| crystal | case | functional | remark | Ir 4f7/2 BE (vs. E_F, one-point calibration to experiment) [eV] | Ir 4f7/2 relative binding energy (substrate line set to zero) [eV] | Ir 4f7/2 BE shift from the substrate line (initial-state part only) [eV] | core-hole screening contribution to the Ir 4f7/2 BE shift relative to the substrate signal [eV] |
|---|---|---|---|---|---|---|---|
| (2×2)-O_fcc/Ir(111) at θ_O = 0.25 | surface Ir atom (bonded to 9 Ir, and to C of the adsorbate; 1.1 Å below the adsorbate-free surface's top heavy atom) beside the adsorbed product of the step Ru(EtCp)2 → C14H17Ru* + H* (Ru(EtCp)2 dissociates at a C-H bond of an ethyl's CH3), coverage 0.98 per nm² | r2SCAN ΔSCF on r2SCAN+rVV10 geometries | its lab check passed, but had no case like this; the product may have lower forms | 60.34 | -0.46 | -0.57 | 0.11 |